Q: What does LDA give for LuBrI₂ [P2₁/m, #11]?
A: The calculated direct band gap is 2.459 eV.

Task: estimate the PBEsol result for ScIr₂In [Fm3̄m, #225] (remark: doubtful: differences from other cells or methods may come from unequal k-meshes, smearings or other settings).
Answer: shear modulus (VRH average) 70.72 GPa, modulus of elasticity (Hill average) 189.5 GPa, elastic tensor component C11 241.1 GPa and elastic tensor component C12 175.4 GPa

Task: estimate the HISS+SOC result for Au₂ZnCl₄ [I4̄2m, #121].
Answer: wavenumber of the lowest-lying optical phonon at the Brillouin zone centre (negative if imaginary) -40.13 cm^-1

Q: What does HSE12s give for Ca2Os2Ge2C [C2/m] (on the lattice of Ca2Fe2Ge2C)?
A: The calculated band gap is 0.00 eV.